Computed values

Task: estimate the scalar-relativistic ωB97M-V result for an isolated neutral Ti–Zn atom pair (head-on approach along the lowest potential curve found, at the stated c.m. energy) (remark: not checked against measurements).
Answer: distance of closest approach at 1000 eV 0.521 Å and distance of closest approach at 3000 eV 0.3592 Å

Task: estimate the scalar-relativistic r2SCAN result for an isolated neutral Ge–Ba atom pair (head-on approach along the lowest potential curve found, at the stated c.m. energy) (remark: not checked against measurements).
Answer: distance of closest approach at 1000 eV 0.667 Å and distance of closest approach at 3000 eV 0.4714 Å